First-principles data

We ran r2SCAN+rVV10 on a single Ag adatom on Ir(100) and found that its closest Ir separation at the energetically most favourable adsorption site is 2.76 Å, its adatom height at the lowest-energy site, relative to the outermost atom of the clean surface is 1.96 Å, its net atomic charge from Bader analysis at the most stable site is 0.21 e and its absolute Hirshfeld spin moment of the adatom at its most stable site is 0.00 Bohr magnetons.